Computed values

At the PBEsol+DMFT level, hexagonal vanadium diboride shows a largest long-lived d-shell local moment in the paramagnetic state of 0.120 μB and a highest instantaneous on-site magnetic moment of the d electrons of 1.762 μB.